Task: estimate the PET-MAD-S 1.6 (machine-learned potential) result for AgSbTe2 (Amm2).
Answer: heat of formation -0.03 eV atom⁻¹
Experimentally, AgSbTe2 (Fm-3m) has a formation enthalpy of -44.5 kJ/mol (298 K, EMF).

Q: What does r²SCAN+D3(BJ) give for CaAl2P2 (P63/mmc)?
A: The hole effective mass (harmonic mean over directions) is 0.248 m_0.

Task: estimate the PBEsol result for Cu3Ni3Sn2 (Pm) (+1.2% biaxial strain in the (010) plane).
Answer: calculated energy band gap 0.00 eV

Q: What does MACE-MPA-0 (machine-learned potential) give for Ta3B2 (P4/mbm) (-4.5% biaxial strain in the (110) plane, other dimensions held)?
A: The strain-induced change in total energy is 131.1 meV atom⁻¹ and the average in-plane stress (tensile positive) is -39.74 GPa.